Calculated properties

When Au adatom on free-standing 1H-WS₂ monolayer with a WS_3 vacancy cut from the upper face, one W removed with three of its S neighbours (where it lands from below) is calculated with r2SCAN+rVV10, the shortest Au-S distance is 2.64 Å.